Calculated properties

We ran SCAN on SnGe3O8 in Pmmm, #47 and found that its theoretical energy band gap is 1.23 eV.

When RuNi in R-3m, #166 (+2% (0001) biaxial strain, out-of-plane dimension fixed) is calculated with GGA-PBE, the theoretical energy band gap is 0.00 eV.